{"formula": "InCrO₃", "sg": "Pna2₁", "case": "spins ferromagnetic", "xc": "TPSS", "net moment [μB/atom]": 0.60}